{"formula": "amorphous Al2O3 surface bearing 7.2 OH groups per nm²", "case": "MoCl5 adsorbed on a full inhibitor layer of trichloro(propyl)silane (bound by Si(nPr)Cl3 + H* → SiC3H7Cl2* + HCl; 2.7 per nm²), less one molecule per cell,, 1.11 nm² supercell", "xc": "r2SCAN+rVV10", "remark": "not checked against measurements; one patch of a glass that a learned potential made; the slab has a lower form", "molecular adsorption energy (negative if bound) [eV]": -1.38}
{"formula": "the second intermediate in the aqueous cleavage of the Si-N bond of Si(NH2)2(OH)-NHSiH3 (a cluster model of silicon nitride) by water (helped by H3PO4)", "case": "3 further explicit waters, etchant at 1 mol/L, associative path; at this point: adduct", "xc": "B3LYP-D4/C-PCM", "Si-N distance (bond to the leaving group) [Å]": 1.724}
{"formula": "amorphous indium gallium zinc oxide with an atomic ratio of In:Ga:Zn = 10:1:1", "case": "In atom (bonded to 6 O at 2.09 to 2.25 Å), defect-free, melt-quenched sample 2", "xc": "r2SCAN", "remark": "such values missed their lab check, which had only other elements; a learned potential made the glass", "quadrupole coupling C_Q of ¹¹⁵In [MHz]": 134, "field-gradient asymmetry η": 0.82}
{"formula": "ZrF4 (β polymorph), (-111) surface", "case": "reaction Zr* + TMEDA(g) → Zr(TMEDA)* (TMEDA = tetramethylethylenediamine) at a top Zr atom (originally bonded to 6 F), 1.80 nm² surface cell", "xc": "rev-vdW-DF2//r2SCAN+rVV10", "remark": "not checked against measurements", "reaction energy of the ligand's uptake [eV]": -1.45}
{"formula": "polar orthorhombic (Pca21) Hf0.5Zr0.5O2 with La on 6.25% of the cation sites and F on 3.12% of the anion sites", "case": "stress-free, one quasi-random Hf15Zr15La2O62F2 cell, single domain, axis 1 the long one and 3 along the polarization as counted from fluorite", "xc": "HSE06", "remark": "not checked against measurements", "elastic constant C11 [GPa]": 314, "elastic constant C22 [GPa]": 387, "elastic constant C33 [GPa]": 385, "elastic constant C23 [GPa]": 132, "elastic constant C13 [GPa]": 95, "elastic constant C12 [GPa]": 127}
{"formula": "Rh", "sg": "Fm-3m", "case": "slip by 1/6[11-2] on (111), under 2% tensile biaxial strain in the plane", "xc": "PBEsol on r2SCAN geometries", "remark": "not checked against measurements", "unstable stacking fault energy (relaxed only along the normal) [mJ/m²]": 513, "fault energy after the whole slip (relaxed only along the normal) [mJ/m²]": 183}
{"formula": "bare Pt(111)", "case": "reaction Mo(PhEt)2 → Mo(PhEt)* + PhEt* (Mo(PhEt)2 = bis(ethylbenzene)molybdenum), 1.07 nm² cell, gas at 10 Pa", "xc": "transition-state theory on rev-vdW-DF2//r2SCAN+rVV10", "remark": "this method missed its lab check on sticking probabilities; from a constrained structure, not a true saddle; its electronic state is in doubt; with estimated vibrations", "log10 of the reverse rate constant in s⁻¹ (250 °C)": 0.8}
{"formula": "O-covered Mo(110) (0.50 ML, threefold sites, 2×1)", "case": "surface Mo atom (bonded to 2 O and 10 Mo, and to F of the adsorbate; 1.1 Å below the adsorbate-free surface's top heavy atom) beside reacted SiF4 (split into F3Si (on O) and F (on Mo)), surface coverage 0.89 nm⁻²", "xc": "PBEsol ΔSCF on r2SCAN+rVV10 geometries", "remark": "its lab check passed, but had no case like this; other products may be lower", "core-level Mo 3d5/2 binding energy (from the Fermi level, calibrated to one measured line) [eV]": 228.31, "core-level Mo 3d5/2 binding-energy shift (relative to the substrate's own line) [eV]": 0.41}
{"formula": "underdense amorphous InGaZnO4 of density 4.75 g/cm³", "case": "O atom (neighbours Ga at 1.82 Å (which has 4 O), In at 2.10 Å (4 O), In at 2.23 Å (5 O); 3.16 Å from the defect) at an O vacancy (charge +2; the missing O was bonded to 1 In and 2 Zn; nearest metals In at 2.3 Å, Zn at 2.5 Å, Zn at 2.8 Å, Ga at 3.2 Å and Ga at 3.4 Å)", "xc": "r2SCAN", "remark": "such values missed their lab check; a learned potential made the glass", "quadrupole coupling C_Q of ¹⁷O [MHz]": 4.41, "field-gradient asymmetry η": 0.29}
{"formula": "β-Si3N4(0001) terminated with 6.0 NH2/nm² and 6.0 NH/nm²", "case": "etch step (*N)2(*NH)SiF + FNO(g) → (*N)2SiF2 + *NH(NO) (FNO breaking the Si-N back bond (to *NH)), 1.50 nm² surface cell", "xc": "RPBE//r2SCAN+rVV10", "remark": "r2SCAN+rVV10 missed its lab check on barriers; a lower path may exist", "activation barrier (from the adsorbed state) [eV]": 2.00, "transition-state energy (relative to the separated reactants) [eV]": 2.17, "reverse barrier [eV]": 0.33, "overall barrier (largest rise from any state to a later one) [eV]": 2.17}
{"formula": "Cu2O", "sg": "Pn-3m", "case": "Ga on Cu's site", "xc": "r2SCAN with HSE06 band edges", "remark": "a further charge may be stable", "lowest stable charge [e]": 0.00}
{"formula": "unsupported (100) slab of rutile SnO2 (space group P42/mnm) containing 6 cation layers", "case": "1 adsorbed NH3 per face in a 2×1 cell (30 Å²)", "xc": "r2SCAN+rVV10", "remark": "not checked against measurements", "surface energy (mean of both faces, relative to the crystal and free NH3 at 0 K) [J/m²]": 0.70, "energy relative to the bulk rutile (P42/mnm) phase and free NH3 at 0 K [meV per cation]": 221.8, "energy change from the bare film (per NH3 taken up, negative if favorable) [eV]": -1.859}